Calculated properties

| Formula | Space group | Functional | Largest phonon-limited transport spin polarisation along any direction [%] |
|---|---|---|---|
| Fe3AlH | #221 | DFT-PBEsol | 36 |